DFT results

SevenNet-l3i5 (machine-learned potential) run on HfV2Nb2N5 in I4mm finished: volume = 10.5 Å³ per atom
DFT-r2SCAN run on PtPdSi2 in Pmn2_1, (010)-plane biaxial strain: +2% finished: lattice constant a = 3.635 Å, lattice constant b = 5.496 Å, lattice constant c = 6.135 Å, density = 9.692 g/cm³, mean distance to the nearest neighbour = 2.425 Å, shortest distance from Pd to its first shell of neighbours = 2.412 Å
DFT-PBEsol run on rutile nickel difluoride in P4_2/mnm (remark: not the ground state) finished: magnetic moment = 0.67 μB per atom
DFT-r2SCAN run on Pt5NiGe2Si in Pm finished: density of states within about 0.2 eV of the Fermi level = 0.242 states/eV per atom
DFT (LDA) run on TiMoS4 in P2/m, +1% biaxial strain in the (001) plane finished: volume = 17.6 Å³ per atom
DFT-r2SCAN run on Fe4CoPt3 in I4/mmm, (001) in-plane biaxial strain of +2.4%, no out-of-plane cell relaxation finished: density of states within about 0.2 eV of the Fermi level = 0.861 states/eV per atom, spin polarisation near the Fermi level = -69.42 %, largest spin moment on one atom = 3.255 μB
DFT-PBEsol run on BaTaNb2O6 in Amm2 finished: density of states within about 0.2 eV of the Fermi level = 0.325 states/eV per atom
HSE06@PBE run on Al2SeS in Pmn2_1 finished: theoretical band gap = 2.44 eV